Simulation summary

At the hybrid DFT (HSE06) level, MoBiO₄Br (C2/m) shows a calculated direct band gap of 3.67 eV, a calculated E_gap with SO coupling of 3.13 eV and a calculated direct band gap with SOC of 3.13 eV.
According to hybrid DFT (HSE06), BeNH (beryllium imide) (P4/nmm) has a calculated direct band gap of 4.65 eV and a calculated E_gap with SO coupling of 4.65 eV.
At the hybrid DFT (HSE06) level, CoMnS3 (P-1) shows a calculated direct band gap of 0.88 eV.
According to hybrid DFT (HSE06), C₅H₆O₃ (P2₁/c) has a calculated direct band gap of 5.62 eV and a calculated E_gap with SO coupling of 5.53 eV.
According to r²SCAN+rVV10, C₁₄H₈Cu₂N₆O (C2/c) has a calculated direct band gap of 0.91 eV.
According to hybrid DFT (HSE06), Rb₃NpO₄(OH)₂·3H₂O (C2/c) has a calculated direct band gap of 3.83 eV, a calculated E_gap with SO coupling of 3.41 eV and a calculated direct band gap with SOC of 3.41 eV.
According to hybrid DFT (HSE06), PaPdTlSe₃ (Cmcm) has a calculated direct band gap of 1.52 eV, a calculated E_gap with SO coupling of 1.10 eV and a calculated direct band gap with SOC of 1.34 eV.
According to hybrid DFT (HSE06), ReP₃ (Pnma) has a calculated direct band gap of 0.55 eV, a calculated E_gap with SO coupling of 0.38 eV and a calculated direct band gap with SOC of 0.38 eV.
According to hybrid DFT (HSE06), KRbGeI₄ (I4mm) has a calculated direct band gap of 1.24 eV, a calculated E_gap with SO coupling of 1.10 eV and a calculated direct band gap with SOC of 1.10 eV.
According to hybrid DFT (HSE06), TlCuInF6 (Imma) has a calculated direct band gap of 4.20 eV and a calculated E_gap with SO coupling of 4.18 eV.
According to hybrid DFT (HSE06), SnMgCa (P6̄2m) has a calculated direct band gap of 0.14 eV and a calculated E_gap with SO coupling of 0.00 eV.
At the hybrid DFT (HSE06) level, LiAg4F5 (I4) shows a calculated direct band gap of 1.78 eV and a calculated E_gap with SO coupling of 1.65 eV.
According to hybrid DFT (HSE06), ZnCsI₃ (Cmc2₁) has a calculated direct band gap of 4.09 eV, a calculated E_gap with SO coupling of 3.78 eV and a calculated direct band gap with SOC of 3.78 eV.
According to hybrid DFT (HSE06), NaUCl5 (C2/c) has a calculated direct band gap of 3.35 eV.
According to hybrid DFT (HSE06), TiNb2O7 (P1) has a calculated direct band gap of 3.65 eV and a calculated E_gap with SO coupling of 3.63 eV.
According to hybrid DFT (HSE06), C₁₂H₈N₄O₁₄Pr₂ (C2/c) (remark: 4f levels left out) has a calculated direct band gap of 4.54 eV.